Calculated properties

[PBE0-D3(BJ)//ωB97X-D3(BJ)] formation of Mo(OH)Cl₄F from MoOCl₄ and HF via gas-phase addition (remark: not checked against measurements): enthalpy barrier at 298 K with respect to the free reactants on the singlet potential energy surface = 98.5 kJ/mol